scheelite-type LuVO4 (I41/a)
functional: HSE06 with spin-orbit coupling where it matters, at 300 K
HSE06 electron DOS mass: 2.57 m_e

Ba8Ti3Nb4O24 (P-3m1), carriers: electrons
functional: HSE06 with spin-orbit coupling where it matters, at 300 K
HSE06 electron DOS mass: 1.60 m_e